When Ag in place of one Si atom 0.6 Å below the Co/Si-terminated CoSi(100) surface (Ag relaxes off the site) is calculated with r²SCAN+rVV10 on rescaled rev-vdW-DF2 geometries (remark: the same calculation in rev-vdW-DF2 missed its lab check on pure metals; the slab may have a lower magnetic state), the segregation energy E_seg with respect to the same type of site at a depth of 4.4 Å (negative if this site is favoured) is -1.13 eV.

We ran RPBE on r²SCAN geometries on Cd substituting for Ru at the I2 intrinsic stacking fault on (0001) in Ru in P6_3/mmc, No. 194 (remark: not checked against measurements; the reference site may not be converged) and found that its segregation energy at the site closest to the fault plane (negative = bound) is -0.743 eV.

We ran PBEsol on rescaled r²SCAN geometries (VASP) on As on Si's site at the I3 (T2) stacking fault on (0001) in Si in P63/mmc (charge +1) (remark: not checked against measurements) and found that its segregation energy at the site closest to the fault plane (negative = bound) is -0.023 eV.

We ran PBEsol on r²SCAN geometries on Hf on Rh's site at the top of the slip by 1/6[11-2] on (111) in Rh in Fm-3m (remark: not checked against measurements) and found that its segregation energy at the site closest to the fault plane (negative = bound) is -0.128 eV and its ΔE_seg (most favorable site near the fault, negative = segregation favored) is -0.138 eV.

When He occupying an interstitial site at an APB on the (110) plane of AsGa in F-43m, No. 216 (after a lateral shift from the ideal structure, charge state 0) is calculated with PBEsol on rescaled r²SCAN geometries (VASP) (remark: not checked against measurements), the ΔE_seg, most favourable site in the fault, negative values favouring segregation is 0.006 eV and the ΔE_seg (most favorable site near the fault, negative = segregation favored) is -0.016 eV.

When interstitial fluorine at a coherent (112) twin boundary in W in Im-3m, No. 229 is calculated with PBEsol on r²SCAN geometries (remark: not checked against measurements; may not be converged with the cell's size), the ΔE_seg, most favourable site in the fault, negative values favouring segregation is -1.428 eV.

We ran PBEsol on r²SCAN geometries on Fe on Zr's site at the I2 stacking fault on (0001) in Zr in P63/mmc (remark: not checked against measurements) and found that its segregation energy at the site closest to the fault plane (negative = bound) is -0.056 eV and its ΔE_seg (most favorable site near the fault, negative = segregation favored) is -0.111 eV.

When In substituting for Si at the (0001) single Shockley-type stacking fault, (3,1) in Zhdanov notation, in CSi in P6_3mc, No. 186 (4H, Zhdanov sequence towards the Si face, q = -1) is calculated with r²SCAN (VASP) (remark: not checked against measurements; uncertain by about 0.005 eV from the potential step across the fault), the segregation energy (on the site nearest the fault plane, negative if bound, from the bulk's hexagonal site, from the side of the polar fault on which the guest's energy is lower) is 0.026 eV and the segregation energy (on the lowest site near the fault, negative if bound, from the bulk's hexagonal site, from the side of the polar fault on which the guest's energy is lower) is -0.068 eV.